DFT results

Task: estimate the GGA-PBEsol result for the band of the bend of OH bonded to Hf and Si (mixed with the Si-O stretch of O bonded to Hf and Si; 2 modes per cell) at the reacting site after the step O-HfCl3* + MeNH2 → O-HfCl2(NHMe)* + HCl (earlier: HfCl4 binds at O-H and loses Cl as HCl) on (101) surface of α-cristobalite SiO2 with 4.9 Q³ silanols/nm² (1.6 nm² cell) (remark: such values missed their lab check in r2SCAN+rVV10; another conformer than in r2SCAN+rVV10; the product may have lower forms).
Answer: harmonic wavenumber (intensity-weighted mean) 1000 cm-1